DFT results

PBEsol at r2SCAN's lattice run on monoclinic HfO2 (P21/c), interstitial O, charge -2, C1 symmetry finished: average distance between the defect O atom and 2 neighboring Hf atoms = 2.091 Å